DFT results

LDA predicts that a (010)-oriented O5Ta2 surface in Cmmm, no. 65 (t_film = 19.3 Å) has an ionisation energy of 5.91 eV.

HSE06@PBE gives the (11-20) surface of wurtzite SnC in P63mc (3.5 Å film, hydrogen-capped) an ionisation energy of 6.00 eV.

Experiment gives the (110) surface of CdTe (F-43m) an ionisation energy of 5.78 eV ((110) face, photothreshold). RPBE predicts that a (110)-oriented zinc-blende CdTe surface (t_film = 7.0 Å) has an ionisation energy of 5.21 eV.

PBEsol gives a (11-20)-oriented ordered In0.4Al0.6P0.6As0.4 surface in R3m, no. 160 (t_film = 6.1 Å) an ionisation energy of 5.42 eV.

LDA predicts that a (11-20)-oriented ordered Sn0.25Si0.25Ge0.5 surface in R3m, no. 160 (H-terminated 6.2 Å slab) has an ionisation energy of 4.81 eV.

PBE+D3 gives a (100)-oriented ordered Mg0.2Cd0.8S0.2Se0.8 surface in Imm2, no. 44 (t_film = 8.5 Å) an ionisation energy of 5.72 eV.

PBE predicts that a (11-20)-oriented ordered InP0.5As0.5 surface in P3m1, no. 156 (t_film = 8.6 Å) has an ionisation energy of 5.23 eV.

HSE06 predicts that a sheet of Mg3Br5Cl has an ionisation energy of 8.19 eV.

Measurements on EuTe (Fm-3m) find an ionisation energy of 4.6 eV (photothreshold). PBE predicts that the (001) surface of EuTe in Fm-3m (15.9 Å film) has an ionisation energy of 3.68 eV.

LDA+U predicts that the (100) surface of TiGeO4 in Pmn21 (8.7 Å film) has an ionisation energy of 6.49 eV.

PBEsol gives a (111)-oriented film of CaF2 (ca. 13 Å thick) an ionisation energy of 8.07 eV.

PBEsol+D3 gives a freestanding sheet of beta-InSe in P63/mmc, no. 194 (layer count 3) an ionisation energy of 5.46 eV.

HSE06 predicts that a freestanding sheet of ordered InSe0.5S0.5 (remark: doubtful) has an ionisation energy of 6.62 eV.

rev-vdW-DF2 gives a sheet of MoSeTe in P63mc (2 layers) (remark: doubtful) an ionisation energy of 5.73 eV.

PBE gives a (010)-oriented Au2GeK2Se4 surface in Fddd, no. 70 (t_film = 10.5 Å) an ionisation energy of 5.09 eV.

PBEsol predicts that the (10-10) surface of Al5GaN6 in P31m (4.7 Å film) has an ionisation energy of 5.46 eV.